Formula, System, Functional, Remark, Result
(2×1)-reconstructed Si0.5Ge0.5(100) with each dimer atom capped by a single Cl, "surface Si atom (bonded to 2 Si and Ge, and to Cl of the adsorbate; 3.4 Å below the adsorbate-free surface's top heavy atom) beside reacted Cl2 (split into 2 × Cl (on Si)), coverage 0.82 per nm²", HSE06 ΔSCF on r2SCAN+rVV10 geometries, one random arrangement of the alloy; other products may be lower, "core-level Si 2p3/2 binding energy (from the vacuum level of the adsorbate-free surface, calibrated to one measured line) 106.29 eV; core-level Si 2p3/2 binding-energy shift (relative to the substrate's own line) 0.86 eV"
"Si(110) with a full monolayer of H, one bound to each top Si atom", "surface Si atom (bonded to Si, and to 3 F of the adsorbate; 2.3 Å above the adsorbate-free surface's top heavy atom) beside reacted ClF3 (split into Cl (on Si) and 3 × F (on Si)), coverage 0.80 per nm²", r2SCAN ΔSCF on r2SCAN+rVV10 geometries, other products may be lower, "core-level Si 2p3/2 binding energy (from the vacuum level of the adsorbate-free surface, calibrated to one measured line) 107.50 eV; core-level Si 2p3/2 binding-energy shift (relative to the substrate's own line) 3.62 eV; initial-state part of the Si 2p3/2 shift (relative to the substrate's own line) 1.80 eV; final-state (screening) part of the Si 2p3/2 shift (relative to the substrate's own line) 1.82 eV"
hydroxylated α-Al2O3(0001) slab carrying 15.3 bridging OH groups per square nanometer of surface, "Si atom (in a molecule with no bond to the surface; bonded to N and 3 C) of intact adsorbed SiMe3(NMe2), coverage 0.73 per nm²", HSE06 ΔSCF on r2SCAN+rVV10 geometries, "its lab check passed, but had no case like this", "core-level Si 2p3/2 binding energy (from the vacuum level of the adsorbate-free surface, calibrated to one measured line) 105.29 eV"
α-cristobalite SiO2(101) slab with single (Q3) silanols at a coverage of 4.9 nm⁻², "surface Si atom (bonded to 4 O, and to N of the adsorbate; 1.2 Å below the adsorbate-free surface's top heavy atom) beside the adsorbed product of the step O-AlMe2* + N2H4 → O-AlMe(NHNH2)* + CH4 (earlier: AlMe3 monomer binds at O-H and loses Me as CH4), coverage 0.61 per nm²", HSE06 ΔSCF on r2SCAN+rVV10 geometries, "its lab check passed, but had no case like this; the product may have lower forms", "core-level Si 2p3/2 binding energy (from the vacuum level of the adsorbate-free surface, calibrated to one measured line) 109.16 eV; core-level Si 2p3/2 binding-energy shift (relative to the substrate's own line) 0.47 eV"
hydroxyl-covered anatase TiO2(001) with a terminal OH density of 4.7 × 10¹⁴ cm⁻², "Si atom (bonded to 3 O and C, and to O of the surface) of intact adsorbed Si(nPr)(OMe)3, coverage 0.78 per nm²", PBEsol ΔSCF on r2SCAN+rVV10 geometries, "its lab check passed, but had no case like this; the real surface's full reconstruction is left out", "core-level Si 2p3/2 binding energy (from the vacuum level of the adsorbate-free surface, calibrated to one measured line) 107.19 eV"
amorphous Si3N4 slab with 4.3 F/nm² and 4.3 NH/nm² on its surface, "surface Si atom (bonded to 3 N, and to C of the adsorbate; 2.2 Å below the adsorbate-free surface's top heavy atom) beside reacted CO (inserted into a surface Si-N bond), coverage 0.86 per nm²", PBEsol ΔSCF on r2SCAN+rVV10 geometries, "its lab check passed, but had no case like this; one small patch, and a learned potential made the glass; the surface is metastable, as it has a lower form; other products may be lower", "core-level Si 2p3/2 binding energy (from the vacuum level of the adsorbate-free surface, calibrated to one measured line) 106.24 eV; core-level Si 2p3/2 binding-energy shift (relative to the substrate's own line) -0.62 eV"
clean TiN(100), "Si atom (in H6NSi2; bonded to 3 H and N; one of 2 alike) of the adsorbed product of the step SiH3(NSi2H6) → SiH3* + NSi2H6*, coverage 0.86 per nm²", r2SCAN ΔSCF on r2SCAN+rVV10 geometries, "its lab check passed, but had no case like this; the program warned about the relaxation's electronic state; the product may have lower forms", "core-level Si 2p3/2 binding energy (from the Fermi level, calibrated to one measured line) 101.75 eV"
clean Ta(110) surface, "Si atom (in SiH; bonded to H, and to 4 Ta of the surface) of reacted SiH2Cl2 (split into SiH (on Ta), H (on Ta) and 2 × Cl (on Ta)), coverage 0.81 per nm²", PBEsol ΔSCF on r2SCAN+rVV10 geometries, "its lab check passed, but had no case like this; other products may be lower", "core-level Si 2p3/2 binding energy (from the Fermi level, calibrated to one measured line) 98.40 eV"